DFT results

Crystal	Symmetry	Functional	Result
triclinic C14H18Cu2N2O14	P-1	r2SCAN+rVV10	K/G 2.01; P-wave velocity V_P 4.78 km/s; transverse elastic wave velocity v_t 2.61 km/s; mean sound speed 2.91 km/s; T_D 415 K; κ_min 1.3 W/(m K)
trigonal NaLiIrF6	P-31c	r2SCAN meta-GGA	Bader volume averaged over Na sites 8.2 Å3; Bader volume averaged over Li sites 3.0 Å3; Bader volume averaged over Ir sites 12.2 Å3; Bader volume averaged over F sites 15.0 Å3
trigonal BiGaWO6	P-31c	r2SCAN meta-GGA	bandgap pressure coefficient α_P -31.3 meV/GPa; calculated band gap volume deformation potential 4.53 eV; calculated volume deformation potential of the minimum direct band gap 4.46 eV; incompressibility K 145 GPa
orthorhombic Ca3SeS2	Immm	r2SCAN meta-GGA	energy above the convex hull 9 meV/atom; cohesive energy of the solid 4.85 eV per atom; mass density 3.02 g/cm³